Simulation summary

[TASK on r2SCAN geometries] R3m InGaZnO4 with 11.1% of the Zn atoms replaced by Sr (1.4×10²¹ cm⁻³), non-SOC calculation, crystal with distinct Ga and Zn layers, ordered array of charge-neutral dopants, undoped lattice constants from r2SCAN (remark: not checked against measurements): shift of the valence band edge on doping (aligned at the host's cores) = -0.075 eV, spectral weight kept by the valence band edge = 85 %, share of the valence band edge on Sr = 0.6 %, shift of the conduction band edge on doping (aligned at the host's cores) = 0.086 eV, spectral weight kept by the conduction band edge = 95 %, share of the conduction band edge on Sr = 0.4 %
[PBEsol] bare tungsten (110) substrate, band of the C-H stretch of CH bonded to two C and W (the highest in wavenumber of 3 such; 2 modes per cell) at the reacting site after the step aniline → NHPh* + H* (aniline dissociates at a bond to H), in-plane cell area of 1.1 nm² (remark: not checked against measurements; the product may have lower forms): infrared intensity (per cell, field normal to the surface) = 0.4 km/mol
[r2SCAN with a full core hole] amorphous oxide with a metal composition of In:Ga:Zn = 2:3:1, O atom (neighbours Ga at 1.83 Å (which has 5 O), In at 2.04 Å (5 O), In at 2.18 Å (6 O)), defect-free quenched configuration #5, spectral broadening 1 eV, measured ZnO peak used as the energy calibration standard (remark: such values missed their lab check; a learned potential made the glass): onset of the O K-edge absorption (where the cross-section reaches 0.25 Mb) = 531.65 eV, centroid of the O K-edge absorption (over 528 to 548 eV) = 538.79 eV, peak energy of the O K-edge absorption (1st of 4 peaks) = 532.9 eV, peak energy of the O K-edge absorption (2nd of 4 peaks) = 538.1 eV, peak energy of the O K-edge absorption (3rd of 4 peaks) = 540.5 eV, peak energy of the O K-edge absorption (4th of 4 peaks) = 546.2 eV
[HSE06-D3(BJ)//r2SCAN+rVV10] amorphous SiO2 with 4.1 OH per nm², reaction O-H* + O-Si(OH)3* → (O)2Si(OH)2* + H2O (condensation; following O-H* + SiCl4 → O-SiCl3* + HCl and then O-SiCl3* + H2O → O-SiCl2(OH)* + HCl and then O-SiCl2(OH)* + H2O → O-SiCl(OH)2* + HCl and then O-SiCl(OH)2* + H2O → O-Si(OH)3* + HCl; the grafted Si is bonded to one O of the surface), 1.45 nm² cell (remark: not checked against measurements; one patch of a glass that a learned potential made): reaction energy (to the separated products) = 0.75 eV, reaction energy (to the separated products, at the best site found) = 0.55 eV, reaction energy (to the adsorbed products, before desorption) = 0.26 eV, desorption energy of the gaseous product = 0.49 eV
[r2SCAN + T-matrix] 4H-silicon carbide, Fe interstitial, 4H polytype, charge state +2 (remark: not checked against measurements; the defect's scattering is probably a little low; a charged defect's resonance can depend on the cell's size): lowest resonant phonon-scattering frequency (sharp or broad, from the scattering phase shifts) = 9.3 THz
[r2SCAN+rVV10] bare Co(0001) slab, surface Co atom (bonded to 9 Co, and to C of the adsorbate; 0.1 Å above the adsorbate-free surface's top heavy atom; one of 3 alike) beside the adsorbed product of the step GaMe3 → GaMe2* + Me*, adsorbed at an areal density of 1.19/nm² (remark: the product may have lower forms): shortest bond length Co-Co = 2.42 Å, longest bond length Co-Co = 2.49 Å, bond length Co-C (to the adsorbate) = 2.17 Å
[r2SCAN+rVV10 on rescaled PBEsol geometries] Cu in Fm-3m, adsorbed atomic P on the (100) surface, unreconstructed, with the step along [011], on the vicinal (9 -1 1) surface with terraces 11.4 Å wide, one P per 7.6 Å of step, with P at the step, bonded to 2 Cu of the step's edge and 2 Cu of the terrace (remark: not checked against measurements): energy relative to its best terrace site = 0.03 eV
[HSE06] m-hafnium oxide, Cu interstitial neighboring a substitutional Y impurity at the Hf site, ground-state structure at each charge state q (remark: not checked against measurements): lowest principal value of the elastic dipole (positive if it expands the crystal) (charge +2, Fermi level at the valence band top) = 12.7 eV, middle principal value of the elastic dipole (positive if it expands the crystal) (charge +2, Fermi level at the valence band top) = 17.4 eV, highest principal value of the elastic dipole (positive if it expands the crystal) (charge +2, Fermi level at the valence band top) = 24.1 eV
[r2SCAN+rVV10//rev-vdW-DF2] the reaction Al(acac)I* → Al(acac)* + I* on Al-terminated NiAl(100), acac: acetylacetonate (remark: the same calculation in rev-vdW-DF2 missed its lab check; close to its periodic image, so may depend on the cell's size): activation barrier from the adsorbed reactant = 0.54 eV
[r2SCAN with half a core hole] amorphous oxide with a metal composition of In:Ga:Zn = 4:2:3, O atom (neighbours Ga at 1.85 Å (which has 4 O), Ga at 1.86 Å (4 O), In at 2.19 Å (6 O)), defect-free quenched configuration #5, spectral broadening 1 eV, measured ZnO peak used as the energy calibration standard (remark: not checked against measurements; a learned potential made the glass): peak cross-section of the O K-edge absorption (1st of 2 peaks) = 1.13 Mb, peak cross-section of the O K-edge absorption (2nd of 2 peaks) = 1.19 Mb
[DD-PBE0 on HSE06 geometries] diamond (carbon), substitutional Be atom, charge -1, spin 1/2, about C3v symmetry, nucleus: C with 3 C at 1.50 to 1.53 Å and 1 Be at 1.63 Å, 2.72 Å from the atom with the most spin, mean of 3 alike: isotropic ¹³C hyperfine coupling a = 10.5 MHz, axial ¹³C hyperfine coupling b (A∥ = a + 2b) = 5.79 MHz, net spin on the atom (in its Voronoi cell) = 0.042 electrons
[LAK on r2SCAN geometries] amorphous Ga-Zn oxide (Ga:Zn = 1:5), Zn atom (bonded to 4 O at 1.87 to 2.11 Å), defect-free, quenched sample 5 (remark: such values missed their lab check; a learned potential made the glass): quadrupole coupling C_Q of ⁶⁷Zn = 24.7 MHz
[r²SCAN] Fe on Ga's site with added H near the interface of amorphous HfO2 on amorphous InGaZnO4, 2.9 Å into the amorphous InGaZnO4 from interface 1 (remark: one site in one model; the glass itself may hold the carrier; not checked against measurements): transition level above valence band of amorphous InGaZnO4 (+2/+1) = 0.55 eV
[PW6B95-D3(BJ)//ωB97X-D3(BJ)] exchange reaction TiHI3(g) + SiH4(g) → TiH2I2(g) + SiH3I(g) (remark: not checked against measurements; the saddle lies below the separated products): activation enthalpy at 298 K (from separated reactants, singlet path) = 57.9 kJ/mol
[r2SCAN with half a core hole] a-GaZnO (Ga:Zn = 1:2), O atom (neighbours Ga at 1.83 Å (which has 4 O), Ga at 1.99 Å (5 O), Zn at 2.05 Å (4 O), Zn at 2.43 Å (5 O)), defect-free quenched configuration #6, spectral broadening 1 eV, measured ZnO peak used as the energy calibration standard (remark: such values missed their lab check; a learned potential made the glass): onset of the O K-edge absorption (where the cross-section reaches 0.25 Mb) = 532.14 eV, centroid of the O K-edge absorption (over 528 to 548 eV) = 539.02 eV, peak energy of the O K-edge absorption (1st of 2 peaks) = 536.6 eV, peak energy of the O K-edge absorption (2nd of 2 peaks) = 542.1 eV
[HSE06] interstitial O defect in the near-interface region of a SiO2/4H-SiC(11-20) stack, depth of 0.6 Å in amorphous SiO2 from interface 1, 2 Si neighbor(s) in charge state +2, 2 Si neighbor(s) in charge state -2 (remark: one site in one model; a metastable level; its rebonding leaves an atom further out short of a bond; not converged with the cell's size; its depth differs with its charge; this method missed its lab check): vertical level above valence band of 4H-SiC (charge -1 to -2) = 2.62 eV, relaxation energy after the vertical transition (charge -1 to -2) = 0.56 eV, mass-weighted displacement ΔQ between the charge states (-1/-2) = 1.7 amu^½ Å